crystal & space group & case & functional & remark & result \\
\hline
monoclinic hafnium oxide & - & complex formed by a nitrogen atom occupying an oxygen lattice site and a tantalum atom occupying a hafnium lattice site, most favourable atomic arrangement for each defect charge & DFT-HSE06 & not checked against measurements & relaxation volume (charge state -1, electron reservoir at the VBM) 0.2 Å3; relaxation volume in charge state -1 with the Fermi level at the conduction band minimum 0.2 Å3 \\
alpha-Al2O3 & R-3c & C on Al's site next to Mg on Al's site, in its lowest form at each charge & DFT-r2SCAN & not checked against measurements & relaxation volume ΔV$_{rel}$ of the 0 charge state 5.3 Å3; rate of change of formation energy with (001) in-plane biaxial tensile strain at charge 0 -40 meV/%; strain sensitivity of the defect formation energy under [100] uniaxial tensile stress, signed minimum over orientations (q = 0) -27 meV/%; strain sensitivity of the defect formation energy under [100] uniaxial tensile stress, signed maximum over orientations (q = 0) -7 meV/% \\
tetragonal HfSiO$_4$ (hafnium silicate) & I4$_1$/amd, tetragonal & complex formed by a boron atom occupying a silicon lattice site and an yttrium atom occupying a hafnium lattice site, most favourable atomic arrangement for each defect charge & DD-r2SCAN & the pair may not be bound; not checked against measurements & relaxation volume (charge state -2, electron reservoir at the VBM) 3.3 Å3; relaxation volume in charge state -2 with the Fermi level at the conduction band minimum -4.5 Å3; dE_f/dε_∥ ((001) biaxial strain, tension positive, charge state -2, E$_F$ = E$_{VBM}$) -105 meV/%; minimum ∂E$_{form}$/∂ε over orientations, uniaxial tension along [100] with lateral relaxation, charge state -2, Fermi level at E$_v$ -50 meV/%; max ∂E$_{form}$/∂ε for [100] uniaxial stress, tension positive, maximum taken over orientations, charge state q = -2, ε$_F$ = VBM -49 meV/% \\
cubic Al$_3$Zr (zirconium trialuminide) & Pm$\bar{3}$m, cubic & complex formed by a carbon interstitial and the zirconium vacancy & DFT-r2SCAN & - & relaxation volume in a 216-site supercell -1.9 Å3; separation between the defect atom and its nearest Al neighbour 1.98 Å; d(C–vac) 1.88 Å; Bader charge of the C defect atom -3.23 e \\
rhombohedral perovskite lanthanum aluminate & - & complex formed by a silicon atom occupying an aluminum lattice site and the oxygen vacancy, most favourable atomic arrangement for each defect charge & DD-r2SCAN & rough, as the host's stress is far from linear; the pair may not be bound; not checked against measurements & relaxation volume (charge state +3, electron reservoir at the VBM) -1.3 Å3; relaxation volume in charge state +3 with the Fermi level at the conduction band minimum -5.3 Å3; dE_f/dε_∥ ((001) biaxial strain, tension positive, charge state +3, E$_F$ = E$_{VBM}$) 57 meV/%; minimum ∂E$_{form}$/∂ε over orientations, uniaxial tension along [100] with lateral relaxation, charge state +3, Fermi level at E$_v$ -5 meV/%; max ∂E$_{form}$/∂ε for [100] uniaxial stress, tension positive, maximum taken over orientations, charge state q = +3, ε$_F$ = VBM 23 meV/% \\
2H-aluminum nitride & - & complex formed by a beryllium atom occupying an aluminum lattice site and the aluminum vacancy, most favourable atomic arrangement for each defect charge & DFT-r2SCAN & the spin is unsure; not checked against measurements & relaxation volume (charge state -1, electron reservoir at the VBM) -0.4 Å3; relaxation volume in charge state -1 with the Fermi level at the conduction band minimum -7.2 Å3; dE_f/dε_∥ ((001) biaxial strain, tension positive, charge state -1, E$_F$ = E$_{VBM}$) -106 meV/%; minimum ∂E$_{form}$/∂ε over orientations, uniaxial tension along [100] with lateral relaxation, charge state -1, Fermi level at E$_v$ -55 meV/%; max ∂E$_{form}$/∂ε for [100] uniaxial stress, tension positive, maximum taken over orientations, charge state q = -1, ε$_F$ = VBM -22 meV/% \\
tetragonal WSi$_2$ (tungsten disilicide) & I4/mmm, tetragonal & F bound to the Si vacancy, F coordination: 1 W + 4 Si & DFT-r2SCAN & rough, from a coarse k-mesh & relaxation volume 1.7 Å3 \\
wurtzite zinc oxide & - & complex formed by a lithium atom occupying a zinc lattice site and a silicon atom occupying a zinc lattice site, most favourable atomic arrangement for each defect charge & DFT-r2SCAN & not checked against measurements & relaxation volume (charge state +1, electron reservoir at the VBM) -4.3 Å3; relaxation volume in charge state +1 with the Fermi level at the conduction band minimum -2.7 Å3; dE_f/dε_∥ ((001) biaxial strain, tension positive, charge state +1, E$_F$ = E$_{VBM}$) 24 meV/%; minimum ∂E$_{form}$/∂ε over orientations, uniaxial tension along [100] with lateral relaxation, charge state +1, Fermi level at E$_v$ 4 meV/%; max ∂E$_{form}$/∂ε for [100] uniaxial stress, tension positive, maximum taken over orientations, charge state q = +1, ε$_F$ = VBM 10 meV/% \\
ordered Hf$_{0.5}$Zr$_{0.5}$O$_2$ & Pc, monoclinic & complex formed by a lanthanum atom occupying a hafnium lattice site and an yttrium atom occupying a hafnium lattice site, atomically ordered alloy, global-minimum geometry for each charge state q & DFT-r2SCAN & the pair may not be bound; not checked against measurements & relaxation volume (charge state -2, electron reservoir at the VBM) 23.3 Å3; relaxation volume in charge state -2 with the Fermi level at the conduction band minimum 19.2 Å3; dE_f/dε_∥ ((001) biaxial strain, tension positive, charge state -2, E$_F$ = E$_{VBM}$) -381 meV/%; formation energy strain slope, uniaxial tension ∥ [100], q = -2, E$_F$ − E$_{VBM}$ = 0 -64 meV/% \\
4H-silicon carbide & P6$_3$mc, hexagonal & complex formed by a vanadium atom occupying a silicon lattice site and the carbon vacancy, most favourable atomic arrangement for each defect charge & DFT-HSE06 & not checked against measurements & relaxation volume (charge state -1, electron reservoir at the VBM) -1.3 Å3; relaxation volume in charge state -1 with the Fermi level at the conduction band minimum -1.7 Å3; dE_f/dε_∥ ((001) biaxial strain, tension positive, charge state -1, E$_F$ = E$_{VBM}$) -122 meV/%; formation energy strain slope, uniaxial tension ∥ [100], q = -1, E$_F$ − E$_{VBM}$ = 0 -48 meV/% \\
Ta & Im-3m & Zr on Ta's site next to a vacancy of Ta, in the lowest form on its migration path & DFT-PBEsol & this method missed its lab check & relaxation volume -4.4 Å3 \\
diamond cubic silicon & Fd$\bar{3}$m, cubic & complex formed by zinc at a substitutional site and a hydrogen interstitial, most favourable atomic arrangement for each defect charge & DFT-HSE06 & - & relaxation volume ΔV$_{rel}$ of the 0 charge state 10.6 Å3; lowest (most negative or least positive) strain derivative of the formation energy among defect orientations, (001) biaxial tension, q = 0 -83 meV/%; (dE_f/dε_∥)_max over orientations, (001) biaxial strain, tension positive, q = 0 -81 meV/%; strain sensitivity of the defect formation energy under [110] uniaxial tensile stress, signed minimum over orientations (q = 0) -70 meV/%; strain sensitivity of the defect formation energy under [110] uniaxial tensile stress, signed maximum over orientations (q = 0) -6 meV/% \\
α-quartz silica & P3$_2$21, trigonal & complex formed by an aluminum atom occupying a silicon lattice site and a fluorine interstitial, most favourable atomic arrangement for each defect charge & DD-r2SCAN & not checked against measurements & relaxation volume (charge state -1, electron reservoir at the VBM) 35.1 Å3; relaxation volume in charge state -1 with the Fermi level at the conduction band minimum 14.5 Å3 \\
tetragonal Ti$_2$CN & I4$_1$/amd, tetragonal & B$_{i}$ migration, at the energy maximum along the (001) in-plane migration path, 1 N and 1 C around B & DFT-r2SCAN & rough, from a coarse k-mesh & relaxation volume 10.6 Å3 \\
tetragonal ZrSiO$_4$ (zirconium silicate) & I4$_1$/amd, tetragonal & manganese interstitial, lowest-energy state along the hop path & DFT-r2SCAN & not checked against measurements & relaxation volume ΔV$_{rel}$ of the 0 charge state 13.0 Å3 \\
cubic Sc2O3 & Ia-3 & interstitial N, in the lowest form on its migration path & DFT-r2SCAN & a rival form or path lies close; not checked against measurements & relaxation volume (charge state +3, electron reservoir at the VBM) 12.9 Å3; relaxation volume in charge state +3 with the Fermi level at the conduction band minimum 16.9 Å3 \\
cubic gallium arsenide & - & complex formed by a zinc atom occupying a gallium lattice site and the gallium vacancy, lowest-energy state along the hop path & DFT-r2SCAN & the pair may not be bound; a rival form or path lies close; an unsure charge correction; this method missed its lab check & relaxation volume (charge state -4, electron reservoir at the VBM) -11.4 Å3; relaxation volume in charge state -4 with the Fermi level at the conduction band minimum -82.4 Å3 \\
zinc-blende ZnSe & F-43m & N on Se's site next to interstitial H, in its lowest form at each charge & DD-r2SCAN & not checked against measurements & relaxation volume ΔV$_{rel}$ of the 0 charge state -11.4 Å3; rate of change of formation energy with (001) in-plane biaxial tensile strain at charge 0 39 meV/%; strain sensitivity of the defect formation energy under [110] uniaxial tensile stress, signed minimum over orientations (q = 0) 1 meV/%; strain sensitivity of the defect formation energy under [110] uniaxial tensile stress, signed maximum over orientations (q = 0) 39 meV/% \\
C-type yttrium oxide & - & complex formed by a fluorine atom occupying an oxygen lattice site and a hafnium atom occupying an yttrium lattice site, most favourable atomic arrangement for each defect charge & DFT-HSE06 & the pair may not be bound; not checked against measurements & relaxation volume (charge state +2, electron reservoir at the VBM) -4.8 Å3; relaxation volume in charge state +2 with the Fermi level at the conduction band minimum 4.5 Å3; minimum dE_f/dε over defect orientations for biaxial tensile strain in the (001) plane, q = +2, E$_F$ at the VBM 35 meV/%; largest (most positive) strain derivative of the formation energy among defect orientations, (001) biaxial tension, charge state +2, Fermi level at the valence band maximum 55 meV/%; minimum ∂E$_{form}$/∂ε over orientations, uniaxial tension along [110] with lateral relaxation, charge state +2, Fermi level at E$_v$ 7 meV/%; max ∂E$_{form}$/∂ε for [110] uniaxial stress, tension positive, maximum taken over orientations, charge state q = +2, ε$_F$ = VBM 22 meV/% \\
hexagonal AlTi$_2$C & P6$_3$/mmc, hexagonal & He bound to the Ti vacancy, He coordinated by 3 Ti, one Al displaced from its lattice site onto the Ti sublattice & DFT-r2SCAN & rough, from a coarse k-mesh & relaxation volume -1.4 Å3 \\
monoclinic ZrO2 & P21/c & C on O's site next to Nb on Zr's site, in its lowest form at each charge & DFT-r2SCAN & not checked against measurements & relaxation volume (charge state -1, electron reservoir at the VBM) 2.9 Å3; relaxation volume in charge state -1 with the Fermi level at the conduction band minimum 2.8 Å3; dE_f/dε_∥ ((001) biaxial strain, tension positive, charge state -1, E$_F$ = E$_{VBM}$) -19 meV/%; formation energy strain slope, uniaxial tension ∥ [100], q = -1, E$_F$ − E$_{VBM}$ = 0 -51 meV/% \\
cubic BN (boron nitride) & F$\bar{4}$3m, cubic & complex formed by a carbon atom occupying a nitrogen lattice site and a magnesium atom occupying a boron lattice site, most favourable atomic arrangement for each defect charge & DD-r2SCAN & not checked against measurements & relaxation volume (charge state +1, electron reservoir at the VBM) 11.7 Å3; relaxation volume in charge state +1 with the Fermi level at the conduction band minimum 12.3 Å3; minimum dE_f/dε over defect orientations for biaxial tensile strain in the (001) plane, q = +1, E$_F$ at the VBM -571 meV/%; largest (most positive) strain derivative of the formation energy among defect orientations, (001) biaxial tension, charge state +1, Fermi level at the valence band maximum -307 meV/%; minimum ∂E$_{form}$/∂ε over orientations, uniaxial tension along [110] with lateral relaxation, charge state +1, Fermi level at E$_v$ -336 meV/%; max ∂E$_{form}$/∂ε for [110] uniaxial stress, tension positive, maximum taken over orientations, charge state q = +1, ε$_F$ = VBM -101 meV/% \\
beta-Si3N4 & P63/m & P on Si's site next to Ti on Si's site, in its lowest form at each charge & DFT-HSE06 & not checked against measurements & relaxation volume ΔV$_{rel}$ of the 0 charge state 5.9 Å3 \\
cubic MgO (magnesium oxide) & Fm$\bar{3}$m, cubic & complex formed by a nitrogen atom occupying an oxygen lattice site and a scandium atom occupying a magnesium lattice site, most favourable atomic arrangement for each defect charge & DFT-r2SCAN & not checked against measurements & relaxation volume (charge state +1, electron reservoir at the VBM) 7.6 Å3; relaxation volume in charge state +1 with the Fermi level at the conduction band minimum 17.4 Å3 \\